DFT results

According to harmonic phonons in HSE06 (as a correction to r2SCAN's), Sr6YRh(BO3)6 (space group R-3) has a HSE06-calculated single-axis √⟨u²⟩ of Sr at T = 298 K of 0.087 Å and a strontium phonon band centre (HSE06 hybrid functional) of 133 cm⁻¹.